Within r2SCAN+rVV10, HfS2 on PtSTe (remark: unreliable, as it has next to no gap) is found to have a binding energy of 14.6 meV/Å², a spacing of 3.56 Å and an interface dipole of 0.208 eV.

Within r2SCAN+rVV10, a bilayer with SiH on top of GeS is found to have a binding energy of 10.4 meV/Å², a spacing of 2.57 Å and an interface dipole of -0.0648 eV.